Calculated properties

AgHg2GaS4 (space group I-42m, #121) by MS1 => formation energy from the elements -0.31 eV/atom
GaAlPSb (space group Pmm2), +1% biaxial strain in the (010) plane by r2SCAN => E_strained − E_unstrained 2.140 meV per atom, average in-plane stress (σxx + σyy)/2 (tensile > 0) 1.432 GPa
GaAl4PAs4 (space group Imm2), at 6 GPa by PBEsol (remark: doubtful) => total (electronic + ionic) dielectric constant 11.3
tetragonal zircon BiVO4, +1.6% biaxial strain in the (001) plane, other dimensions held by r2SCAN => average nearest-neighbor distance ⟨dNN⟩ 1.839 Å, shortest Bi nearest-neighbour distance 2.437 Å, distance from Bi to its farthest first-shell neighbor 2.510 Å
Zn3PI3 (space group Pm, #6), -2.4% uniaxial strain along [100] by r2SCAN => lowest Γ-point phonon frequency excluding acoustic modes (imaginary reported as negative) 37.63 cm^-1, average high-frequency dielectric constant 5.426, zero-frequency electronic refractive index (directional average) 2.329
NbMnTe4 (space group P2/m, #10), on the lattice of IrMnTe4 by r2SCAN+rVV10 => lowest Γ-point phonon frequency excluding acoustic modes (imaginary reported as negative) 63.15 cm^-1
In3Ga3Sb2As3P (space group Cm, #8) by PET-MAD-S 1.6 (machine-learned potential) => modulus of rigidity (Hill average) 29.26 GPa, VRH Young's modulus 74.51 GPa, highest zone-center phonon frequency of the computed cell 319.9 cm^-1, alloy formation enthalpy from the Cm parent compounds In3Ga3Sb2P4 and In3Ga3Sb2As4 5.211 meV per atom, Poisson's ratio νH in the Hill approximation 0.273, empirical-model Hv 4.418 GPa
BaSrTa2N2Se4 (space group I4mm, #107) by SevenNet-0 (machine-learned potential) => lowest Γ-point phonon frequency excluding acoustic modes (imaginary reported as negative) -52.34 cm^-1